Crystal; Space group; System; Method; Average nearest-neighbor distance [Å]; Extent of the slab's atomic coordinates along the surface normal [Å]; Smallest interatomic separation [Å]
nickel monosilicide; Pmmn; (110) face, slab thickness = 6.6 Å; DFT (PBEsol); 2.311; 4.468; 2.294
LiTaO3; Cmcm; (010) surface, 3.8 Å film; DFT (PBEsol); 1.884; 2.288; 1.814
wurtzite zinc sulfide; P63mc; (10-10) face, slab thickness = 16.7 Å; DFT (PBE); 2.321; 14.76; 2.223
HfZr intermetallic; P-6m2; (11-20) face, slab thickness = 6.3 Å; DFT (PBEsol); 2.976; 4.459; 2.970